Simulation summary

r²SCAN on r²SCAN+rVV10 geometries run on amorphous Ta2O5 with 4.7 OH per nm², adsorbed product of the step O-H* + O-Ta(NMe2)4* → (O)2Ta(NMe2)3* + HNMe2 (earlier: Ta(NMe2)5 binds at O-H and loses NMe2 as HNMe2), coverage 0.79 per nm² (remark: one small patch, and a learned potential made the glass; the surface is metastable, as it has a lower form; the product may have lower forms) finished: E_vac(with adsorbate) − E_vac(without adsorbate) = -0.85 eV